Hf2S3Te (P3m1) by HSE06+D3(BJ) → E_f -1.64 eV/atom